DFT results

Sr2AuSi in P2_1/m
functional: r2SCAN meta-GGA
worst-axis resistivity scaling figure of merit ρ0 × λ: 53.3 ×10⁻¹⁶ Ω m²

ZrNb4S8 in P6_3/mmc
functional: r2SCAN meta-GGA
worst-axis resistivity scaling figure of merit ρ0 × λ: 749 ×10⁻¹⁶ Ω m²